When a slab cut parallel to the (101) plane of Zr₄GaSi (thickness: approx. 8 Å, indexing: ordered cell) is calculated with HSE, the electron work function is 3.5 eV.
We ran HSE on a (101̄0)-oriented IrAl₆Si₂ surface (#189) (17.3 Å thick layer) and found that its density of states N(E) averaged over approximately EF ± 0.2 eV is 0.165 states/eV per atom.
When HfTa₅W₆ (#71) is calculated with r2SCAN+SOC, the density of states N(E) averaged over approximately EF ± 0.4 eV is 0.877 states/eV per atom.
We ran HISS on the (311) surface of L12 CrPt3 (Pm-3m) (4.7 Å film) (remark: doubtful) and found that its electron work function is 5.5 eV.
When the (11-20) surface of YZnAsO (R-3m) (9.8 Å film) is calculated with HSE, the surface energy per unit area is 0.8 J m-2.
We ran r2SCAN+SOC on the (10-11) surface of Au6Zn8Ga (R-3) (11.9 Å film) (remark: doubtful: the cells may differ in a second way, such as a distortion that only some of them made, so their differences needn't come from the stated change) and found that its surface energy per unit area is 1.0 J m-2.
We ran PET-OMat-S (machine-learned potential) on LaPtPdIn (#160) and found that its polycrystalline shear modulus in the Voigt-Reuss-Hill approximation is 30.18 GPa, its E_VRH is 80.88 GPa, its elastic constant C11 is 145.1 GPa, its elastic constant C12 is 79.16 GPa, its elastic constant C13 is 57.01 GPa and its elastic constant C33 is 102.6 GPa.
We ran HSE on Si substituting for Pt in B20 PtAl (P213) (3.12% Si) and found that its density of states N(E) averaged over approximately EF ± 0.4 eV is 0.119 states/eV per atom.
We ran HSEsol on La4Y2C3Se3 (C2/m) (remark: doubtful) and found that its electron effective mass is 0.18 mₑ.
We ran r²SCAN on CuNi5Se8 (F-43m) and found that its enthalpy of formation is -0.3 eV atom⁻¹.
We ran rev-vdW-DF2 on the (110) surface of MgHN (Ama2) (7.0 Å film) (remark: doubtful: it includes the strain energy of another functional's geometry) and found that its surface energy per unit area is 1.2 J m-2.
When BeTlBr₃ (#12) is calculated with PET-MAD-S 1.6 (machine-learned potential), the polycrystalline shear modulus in the Voigt-Reuss-Hill approximation is 6.37 GPa, the E_VRH is 16.24 GPa, the VRH Poisson's ratio is 0.275, the vL (polycrystal) is 2.017 km s⁻¹, the S-wave velocity of the polycrystalline material is 1.124 km s⁻¹ and the elastic Debye temperature θD is 120.1 K.